Computed values

In2Pt (Fm-3m), Ta atom occupying a Pt lattice site, substitution level 1/8
functional: r²SCAN
a-axis length: 6.446 Å
⟨d_NN⟩ (dopant site, 8-fold coordination): 2.853 Å
volume change per atom: 1.994 %

Mg2VO4 (Fd-3m), Ag substituting for V, 1 in 4
functional: GGA-PBEsol
a-axis length: 8.463 Å
⟨d_NN⟩ (dopant site, 4-fold coordination): 2.140 Å
volume change per atom: 4.969 %

Ba2LaO6Ta (R-3), Re atom occupying a Ta lattice site, substitution level 1/4
functional: r²SCAN
a-axis length: 6.144 Å
lattice parameter c: 14.78 Å
⟨d_NN⟩ (dopant site, 6-fold coordination): 1.972 Å
volume change per atom: -0.562 %

VNi14Ga (P4/mmm), Ag substituting for Ni (site 1 of 5), 1 in 28
functional: r²SCAN
remark: doubtful
a-axis length: 4.988 Å
lattice parameter c: 7.044 Å
⟨d_NN⟩ (dopant site, 12-fold coordination): 2.551 Å
volume change per atom: 1.822 %

SrAu2AgAl2 (P-3m1)
functional: r²SCAN
a-axis length: 4.417 Å
lattice parameter c: 7.525 Å
theoretical density: 8.403 g/cm3
mean nearest-neighbour (NN) spacing: 2.748 Å
minimum nearest-neighbour distance: 2.570 Å

NbO8Ti2V (Imm2)
functional: r²SCAN
a-axis length: 6.511 Å
lattice parameter b: 6.582 Å
lattice parameter c: 6.018 Å
theoretical density: 4.733 g/cm3
mean nearest-neighbour (NN) spacing: 1.918 Å
minimum nearest-neighbour distance: 1.887 Å

As2Ga7P4Sb (Cm)
functional: r²SCAN
a-axis length: 6.865 Å
lattice parameter b: 3.968 Å
lattice parameter c: 22.83 Å

Mo2Nb2O11 (R-3m), W atom occupying a Mo lattice site, substitution level 1/4
functional: r2SCAN+D3(BJ)
a-axis length: 5.645 Å
lattice parameter c: 25.10 Å
⟨d_NN⟩ (dopant site, 4-fold coordination): 1.774 Å
volume change per atom: 0.119 %

BaCu2O2 (I41/amd), Sr substituting for Ba, 1 in 6
functional: r²SCAN
a-axis length: 5.688 Å
lattice parameter c: 9.982 Å
⟨d_NN⟩ (dopant site, 6-fold coordination): 2.633 Å
volume change per atom: -1.934 %

Cu2Ga2SeTe3 (C2), Zn substituting for Ga, 1 in 8
functional: r²SCAN
a-axis length: 13.19 Å
lattice parameter b: 5.908 Å
lattice parameter c: 5.902 Å
⟨d_NN⟩ (dopant site, 4-fold coordination): 2.588 Å
volume change per atom: -0.360 %

Ba2TiMoO6 (I4/mmm)
functional: r²SCAN
a-axis length: 5.681 Å
lattice parameter c: 8.035 Å

MgZn2O3 (I4/mmm)
functional: r²SCAN
a-axis length: 3.007 Å
lattice parameter c: 12.73 Å

PtNi6 (R-3)
functional: r²SCAN
a-axis length: 6.663 Å
lattice parameter c: 6.180 Å
theoretical density: 11.47 g/cm3
mean nearest-neighbour (NN) spacing: 2.475 Å
average distance from Ni to its 12 nearest neighbors: 2.517 Å

Cd4STe3 (Pmn21)
functional: HSE06
a-axis length: 9.032 Å
lattice parameter b: 7.817 Å
lattice parameter c: 7.389 Å

Sn3Ge5 (Pmm2)
functional: r²SCAN
a-axis length: 4.237 Å
lattice parameter b: 8.515 Å
lattice parameter c: 6.047 Å

NiP2W (P63/mmc)
functional: r²SCAN
a-axis length: 3.332 Å
lattice parameter c: 11.17 Å
theoretical density: 9.417 g/cm3
mean nearest-neighbour (NN) spacing: 2.339 Å
minimum nearest-neighbour distance: 2.299 Å